DFT results

Q: What does mBEEF give for the (010) surface of CoPS (Pmn21) (8.7 Å film) (remark: doubtful)?
A: The electron work function is 5.39 eV.

Q: What does PET-MAD-S 1.6 (machine-learned potential) give for AuCu₂In₄ (#12)?
A: The Voigt–Reuss–Hill shear modulus is 21.91 GPa, the polycrystalline Young's modulus (Hill) is 59.72 GPa, the Poisson's ratio νH in the Hill approximation is 0.363, the polycrystalline longitudinal sound velocity is 3.362 km s⁻¹, the transverse sound velocity vt of the polycrystalline aggregate is 1.561 km s⁻¹ and the elastic Debye temperature θD is 190.7 K.